Crystal  Space group  Method  Remark  Highest optical phonon frequency at Γ [cm-1]
NbTaCSi  R3m  MACE-MPA-0 (machine-learned potential)  without LO-TO splitting  553